First-principles data

Y4Se3S (Pm-3m), neutral S vacancy, 32-atom cell, from the pure elements by MS1 (remark: doubtful: it includes the strain energy of another functional's geometry) -> energy of formation 4.0 eV